First-principles data

PBEsol predicts that Ag7Si in No. 225 has a density of electronic states g(E) within roughly 0.2 eV on either side of the Fermi level of 0.244 states/eV per atom.